Simulation summary

Within GGA-PBEsol, RbSr3AsSe2 (P4/mmm) (remark: without LO-TO splitting) is found to have a highest-frequency Γ mode without LO–TO splitting of 186 1/cm.

Within GGA-PBEsol, C2 Si1 Ta1 (P3m1) is found to have a density of states within about 0.2 eV of the Fermi energy of 0.211 states/eV per atom.